DFT results

When an O atom (neighbours Zn at 1.90 Å (which has 4 O), Zn at 1.95 Å (4 O), In at 2.20 Å (5 O), In at 2.32 Å (6 O); 2.52 Å from the defect) at an O vacancy with one H 3.4 Å away (charge -1; as H on metal; the missing O was bonded to 1 In, 1 Ga and 2 Zn; the metals nearest to the vacant site are In at 1.4 Å, In at 2.1 Å, In at 2.1 Å, Zn at 3.0 Å and Ga at 3.4 Å) in a-In–Ga–Zn–O with cation ratio In:Ga:Zn = 4:2:3 is calculated with LAK ΔSCF on r2SCAN geometries (remark: not checked against measurements; a learned potential made the glass; metals trap two of the electrons, and in HSE06 such forms are almost never as stable as charge +1; without the cell's charged background, about 0.2 eV higher per unit of positive charge), the O 1s core-level binding energy shift relative to the O average in the defect-free film is -0.70 eV.
We ran HSE06 ΔSCF on r2SCAN geometries on Mg on Hf's site next to Y on Zr's site in HfZrO4 in Pc (polar orthorhombic phase, Hf and Zr in alternate (001) planes, charge -1, atom: O with 1 O at 1.50 Å, 1 Mg at 2.22 Å, 1 Y at 2.29 Å and 1 Zr at 2.34 Å, 2.2 Å from the defect) (remark: such values missed their lab check) and found that its oxygen 1s core-electron binding energy minus its value at the same site in the defect-free lattice is 2.38 eV and its O 1s BE shift referenced to the mean over O sites in the pristine host is 2.14 eV.
We ran r2SCAN ΔSCF on an O atom (neighbours Ga at 1.87 Å (which has 4 O), Ga at 1.92 Å (3 O), Zn at 2.02 Å (4 O), In at 2.31 Å (6 O); 3.04 Å from the defect) at interstitial H (charge -1; as H on metal; nearest metals Ga at 1.5 Å, Zn at 2.3 Å, Ga at 3.1 Å, Ga at 3.2 Å and Ga at 3.2 Å) in a-In–Ga–Zn–O with cation ratio In:Ga:Zn = 1:2:1 (remark: not checked against measurements; a learned potential made the glass; usually not the lowest form at this charge; without the cell's charged background, about 0.2 eV higher per unit of positive charge) and found that its O 1s core-level binding energy shift relative to the O average in the defect-free film is 0.75 eV.
We ran PBEsol ΔSCF on HSE06 geometries on an O atom (bonded to 3 Al at 1.80 to 2.06 Å; 5.1 Å from the defect's centre; 3.2 Å into the amorphous Al2O3 from the interface) at an O vacancy (charge 0; 1.2 Å into the amorphous Al2O3 from the interface) in a stack of amorphous Al2O3 on amorphous InGa3Zn2O8 (remark: atoms' shifts narrowly missed their lab check; one small model of the interface; includes a wider rearrangement of the stack; atoms move off their sites) and found that its O 1s chemical shift from the average binding energy in the bulk-like region of the amorphous Al2O3 in the absence of the defect is -0.01 eV, its initial-state part of ΔEB(O 1s) w.r.t. the mean EB of interior sites in amorphous Al2O3 with the defect absent is 0.31 eV and its final-state contribution to the O 1s core-level shift relative to the mean line inside defect-free amorphous Al2O3 is -0.32 eV.